DFT results

Eliashberg theory (on r2SCAN's linear response, with PBEsol's spin-orbit correction) predicts that Nb2Te2Se (space group P21/m) has an electronic heat capacity coefficient calculated with r2SCAN, after any correction for spin-orbit interaction of 10.61 mJ/(mol K²), a Tc (anisotropic Eliashberg, r2SCAN, any SOC correction included) of 5.1 K, a r2SCAN e-ph coupling parameter λ (incl. SOC correction, if any) of 0.83, an isotropic Eliashberg Tc (r2SCAN, SOC-corrected where applicable) of 4.5 K, a relative spread of the superconducting gap over the Fermi surface (r2SCAN, with any SOC correction) of 69 % and a clean-limit λL (r2SCAN, SOC-corrected where applicable) of 165 nm. r2SCAN gives Sc5SeS4 (space group R-3m, No. 166) a modulus of rigidity (G) of 56 GPa and a Young's modulus of 142 GPa.